Calculated properties

According to r²SCAN with HSE06 band edges, cobalt incorporated on the cadmium sublattice (Co_Cd) in Cd2 O1 Se1 (I-42d, no. 122) (Δμ at the growth limit of lowest defect ΔHf) has an E_form at the VBM (q = +2) of 0.43 eV, an E_form at the VBM (q = +1) of -0.03 eV and an E_form at the VBM (q = 0) of 0.64 eV.
According to r²SCAN, Ir3 Mg1 V2 (P4/mmm, no. 123) has a Weiss temperature of 242 K.
According to r²SCAN+rVV10 shifted to the HSE06 gap, C5H4Br13Cu5N (P-1, no. 2) has an α_direct at λ = 589 nm of 12 per μm.
At the r²SCAN level, Li1 Pt6 V1 (P4/mmm, no. 123) shows a zz component of the V electric-field-gradient tensor in its principal axis system of 0.24 ×10²¹ V/m², a magnitude of the V quadrupole coupling constant of 0.306 MHz and a highest V NQR frequency of 0.066 MHz.